Compound & Space group & System & Method & Remark & Result \\
\hline
Mg$_2$VO$_3$ & P$\bar{3}$m1 & - & r2SCAN+U & - & lattice vibrational free energy at 50 K 71 meV per atom; lattice vibrational free energy at 100 K 71 meV per atom; lattice vibrational free energy at 200 K 66 meV per atom; lattice vibrational free energy at 298 K 55 meV per atom; lattice vibrational free energy at 600 K -16 meV per atom; lattice vibrational free energy at 1000 K -165 meV per atom \\
suredaite (PbSnS$_3$) & - & evaluated at temperature T = 600 K & r2SCAN+rVV10 & - & lattice thermal conductivity κ$_L$ in the a direction 0.56 W/m-K; lattice contribution to the b-axis thermal conductivity 1.6 W/m-K; κ$_L$,c 0.58 W/m-K \\
CdSnSbP & Cc & holes & HSE06 with spin–orbit coupling & - & Seebeck coefficient (1e+18 cm⁻³ doping, 300 K) 341 μV K⁻¹; Seebeck coefficient (1e+19 cm⁻³ doping, 300 K) 181 μV K⁻¹; Seebeck coefficient (1e+20 cm⁻³ doping, 300 K) 91 μV K⁻¹; Seebeck coefficient (1e+21 cm⁻³ doping, 300 K) 35 μV K⁻¹ \\
MnCo$_2$Al$_3$ & P4/mmm & - & PBEsol & - & Drude plasma frequency for carriers of each spin separately 2.4 eV; DOS at E$_F$ per spin channel 0.22 per eV per atom; electron–phonon coupling constant λ for each spin channel 0.20; transport electron-phonon coupling constant for each spin channel 0.21 \\
Ba$_3$Sb$_2$O & Pbam & electrons & HSE06 with spin–orbit coupling & - & Seebeck coefficient (1e+18 cm⁻³ doping, 600 K) -637 μV K⁻¹; Seebeck coefficient (1e+19 cm⁻³ doping, 600 K) -440 μV K⁻¹; Seebeck coefficient (1e+20 cm⁻³ doping, 600 K) -245 μV K⁻¹; Seebeck coefficient (1e+21 cm⁻³ doping, 600 K) -78 μV K⁻¹ \\
Ba$_4$Bi$_2$O$_9$ & P$\bar{1}$ & - & r2SCAN with spin–orbit coupling & The undoped crystal's own electrons and holes change the coefficient by 10 μV/K or more up to 10¹⁸ per cm³ at 900 K, and the second set's often at heavier doping and lower temperature too. Those values hang on the gap, and on giving electrons and holes the same relaxation time. r2SCAN usually makes a gap too narrow. HSE06 gives these bands a gap of 2.25 eV; The holes are so heavy that they may hop rather than move in bands, which the calculation assumes & intrinsic electron or hole concentration at 900 K 8.3e+16 cm⁻³ \\
ScAuGe & F$\bar{4}$3m & - & r2SCAN & - & average on-site force constant of Sc 140 N/m; average on-site force constant of Au 143 N/m; average on-site force constant of Ge 115 N/m \\
SrAs$_2$O$_6$ & P6$_3$/mcm & evaluated at temperature T = 600 K & r2SCAN & - & median group velocity of heat-carrying phonons along the direction of lowest thermal conductivity 2.4 km s⁻¹; median τ$_{ph}$ (heat carriers, lowest-κ direction) 8.6 ps \\
SnO & Pmn2$_1$ & - & r2SCAN+rVV10 & - & specific heat c$_v$ at 298 K 0.315 kJ/(kg K) \\
BiRuO4 & C2/c & - & r2SCAN & - & one-dimensional rms displacement of Bi atoms at 298 K 0.086 Å; one-dimensional rms displacement of Ru atoms at 298 K 0.058 Å; one-dimensional rms displacement of O atoms at 298 K 0.085 Å \\
CsAgTeS3 & P21/c & - & r2SCAN+rVV10 & - & specific heat c$_v$ at 298 K 0.303 kJ/(kg K) \\
CuSbF$_7$ & Imma & - & r2SCAN & - & rms displacement u$_{rms}$ of F along [100] at T = 298 K 0.169 Å; root-mean-square displacement of fluorine atoms along b at 298 K 0.190 Å; rms displacement of F along c at 298 K 0.193 Å \\
CaMg$_5$Se$_6$ & C2/m & evaluated at temperature T = 300 K & r2SCAN & - & a-axis κ$_{ph}$ within one 100 nm crystallite 2.6 W/m-K; grain-interior phonon thermal conductivity parallel to b at 100 nm grain size 2.4 W/m-K; κ$_L$ along c in a single 100 nm grain 2.6 W/m-K \\
AuGeAs & C2 & - & HSE06 with spin–orbit coupling & - & S (undoped, 300 K) -146 μV K⁻¹; S (undoped, 600 K) -17 μV K⁻¹; S (undoped, 900 K) 19 μV K⁻¹ \\
AgMgF$_3$ & R$\bar{3}$c & - & r2SCAN & has imaginary modes & ε$_{inf}$ 2.58; ionic dielectric constant ε$_{ion}$ 6.65; refractive index n 1.61; birefringence magnitude 0.001; normal-incidence reflectivity from ε$_∞$ 0.054; clamped-ion polarisability 4.90 Å³ per formula unit \\
cubic BaCl$_2$ & Fm$\bar{3}$m & electrons & r2SCAN with spin–orbit coupling & - & maximum PF/τ at 300 K 12 ×10¹⁰ W/(m K² s); maximum PF/τ at 600 K 31 ×10¹⁰ W/(m K² s); maximum PF/τ at 900 K 48 ×10¹⁰ W/(m K² s) \\